Within r2SCAN, triclinic O40Sr21Ti9 (space group #1) is found to have a volume of 14.0 Å³ per atom.
The (10-11) surface of Rh5Ge3 (space group R-3m) was studied in r2SCAN, where its surface energy equals 1.72 J/m².
A neutral O vacancy in Na2BiNbO6 (space group R3) (O-rich) was studied in r2SCAN, where its defect formation energy equals 1.13 eV.
monoclinic LaMgO6SbSr (space group #4) was studied in r2SCAN, where its energy of formation equals -2.87 eV per atom.
triclinic Al2Cs7In7S16 (space group #1) was studied in r2SCAN+rVV10, where its net moment equals 0.00 μB per atom.
Within r2SCAN+rVV10, orthorhombic IrSiTe (space group #61) is found to have a computed least direct gap of 0.60 eV.
Within r2SCAN, the (131) surface of Hf2TaC3 (space group C2/m) is found to have a work function of 3.49 eV.
Within RPBE, monoclinic BiFeNiS2Sb (001) (space group #4) is found to have an adsorption energy of H by RPBE of 0.19 eV.